Computed values

formula  space group  system  method  remark  result  observed
TlGaSSe  P6_3mc  +2.4% uniaxial strain along [11-20]  HSE06+D3  -  average strain perpendicular to the loading direction -0.612 %  -
ordered Hg0.5Zn0.5Se  P6_3mc  -  PET-OMat-S (machine-learned potential)  -  elastic constant C44 17.43 GPa; Hill-averaged Poisson ratio 0.323; speed of sound (longitudinal, polycrystalline) 3.334 km s⁻¹; polycrystalline transverse sound velocity 1.706 km s⁻¹; Debye temperature ΘD from the average sound velocity 189.4 K  -
LaScPtCoZn4  Amm2  -  HSE06  -  atomic volume 18 Å^3/atom  -
Na2LiGaF6  Fm-3m  -  DD-r2SCANH  -  calculated bandgap energy 12.2 eV  -
WO3  P4/nmm  -  GAM  -  calculated bandgap energy 0.6 eV  WO3 (P21/c): band gap = 2.8 eV (n-type)
YAg2Al2  I4/mmm  -  PBEsol  -  lowest optical phonon frequency at Γ (imaginary shown as negative) 86.91 cm⁻¹  -
CaCo2O3  Cmmm  -  PBEsol  -  net spin moment 0.5 μB/atom  -
cubic Heusler Mn3Ge  Fm-3m  -  r2SCAN  -  density of states N(E) averaged over approximately EF ± 0.2 eV 0.540 states/eV per atom; average vF 3.092 10⁵ m/s; degree of spin polarisation around EF 46.08 %; largest local spin magnetic moment μ_spin 3.306 Bohr magnetons  Mn3Ge (D0_19, P63/mmc): ordered moment = 2.4 μB (for Mn, 77 K, composition Mn3.4Ge)
ZrMo3S8  Imm2  -2% biaxial strain in the (010) plane  r2SCAN+D3(BJ)  doubtful: the average over energy may be far from the value at the Fermi level itself, and can even change the other way  density of states N(E) averaged over approximately EF ± 0.4 eV 0.255 states/eV per atom  -
BeCd3Se2Te2  Pmm2  on the lattice of BeHg3Se2Te2  r2SCAN  -  energy at which optical absorption first reaches 10 per micrometre 2.519 eV; reflectance (589 nm) 24.84 %; refractive index at a wavelength of 589 nm 2.969; extinction coefficient at 589 nm 0.221; refractive index at a wavelength of 193 nm 1.728; extinction coefficient at 193 nm 2.042  -
MgCd2SnO4  Imm2  at 10 GPa  r2SCAN  -  atomic volume 13 Å^3/atom  -
In2Al2P3Sb  Cm  -  HSE06  -  polycrystalline transverse sound velocity 3.010 km s⁻¹; Debye temperature ΘD from the average sound velocity 341.9 K  -
Na2MgZrSeS3  P1  -  HSE12s  -  calculated bandgap energy 1.7 eV  -
Pb3ZrTi2O9  Pm  +2.4% uniaxial strain along [001]  r2SCAN  -  energy difference ΔE with respect to the unstrained lattice 3.119 meV per atom; uniaxial stress (tension positive) 1.947 GPa  -
Ag2ZnGa2S5  Cm  -1.5% biaxial strain in the (001) plane, other dimensions held  r2SCAN  -  mean NN distance 2.304 angstrom; shortest bond length from Ag to its first coordination sphere 2.486 angstrom; longest Ag–X distance (X = first-shell neighbor) 2.533 angstrom  -
ScCoCuSn  F-43m  -  RPA@r2SCAN  -  E_f -0.3 eV per atom  -
C4H12AuN2O6  C2/c  -  rVV10  -  density of states N(E) averaged over approximately EF ± 0.4 eV 0.111 states/eV per atom  -
BaAuO2  Cmmm  -  r2SCAN  doubtful: two programs disagree under PBEsol  crystal density 8.560 g/cm³; mean NN distance 2.224 angstrom; length of lattice vector c 3.422 angstrom  -
B2Al5P7  R3m  -  r2SCAN  -  hole effective mass mh* harmonically averaged over directions 0.381 m₀  -
MoHf2Se3Te3  P3m1  on the lattice of MoW2Se3Te3  SG4  -  density of states N(E) averaged over approximately EF ± 0.2 eV 0.352 states/eV per atom  -
TaAsP  P2/c  -1.6% uniaxial strain along [010]  PET-MAD-S 1.6 (machine-learned potential)  -  energy difference ΔE with respect to the unstrained lattice 2.165 meV per atom; uniaxial stress (tension positive) -2.582 GPa  -
CaNiF6  R-3  +3.6% biaxial strain in the (11-20) plane, other dimensions held  PBEsol+U  -  energy difference ΔE with respect to the unstrained lattice 8.536 meV per atom; mean biaxial stress (tension positive) 2.748 GPa  -
Ta4Re  I4/m  at 15 GPa  WC  -  calculated bandgap energy 0.0 eV  -
sulfur(VI) oxide (SO3)  P2_1/c  -1% uniaxial strain along [001]  r2SCAN+D3(BJ)  -  electron effective mass 0.79 m₀  -
1T-manganese ditelluride  -  -  vdW-DF-cx  -  elastic constant C12 19.40 GPa; elastic constant C13 32.75 GPa; elastic constant C33 55.25 GPa; elastic constant C44 16.35 GPa; largest local spin magnetic moment μ_spin 3.413 Bohr magnetons; Hill-averaged Poisson ratio 0.318  MnTe2 (cubic, Pa-3): ordered moment = 5 μB (for Mn, 4.2 K)
Y3Pt2Hg3  P-62m  -  HSE06  -  calculated bandgap energy 0.0 eV  -
CoPd4Ni2Ag  P4mm  -  EAM (force field)  -  atomic volume 14 Å^3/atom  -
CaZn7O12  Im-3  -  SevenNet-0 (machine-learned potential)  -  atomic volume 11 Å^3/atom  -
NpSn3  P4/mmm  +0.5% biaxial strain in the (100) plane  r2SCAN  -  density of states N(E) averaged over approximately EF ± 0.4 eV 0.879 states/eV per atom; largest local spin magnetic moment μ_spin 3.990 Bohr magnetons  unstrained NpSn3 (Pm-3m): ordered moment = 0.28 μB (for Np)
Zn3FeS4  I-42m  -  HSE06  doubtful: it includes the strain energy of another functional's geometry  E_f -0.9 eV per atom  -
La8Zn6AlTl  Fmm2  -  r2SCAN  doubtful: it includes the strain energy of another functional's geometry  E_f -0.3 eV per atom  -
CaAu4Ag2  I4/mmm  -  PET-OMAD-S (machine-learned potential)  -  E_f -0.3 eV per atom  -